Computed values

r²SCAN predicts that B2 Nb1 Ni1 [Pnma] has a Nb 4d PDOS at E$_F$ (states/eV/Nb atom) of 0.65, a Ni 3d PDOS at E$_F$ (states/eV/Ni atom) of 0.75 and a B 2p PDOS at E$_F$ (states/eV/B atom) of 0.12.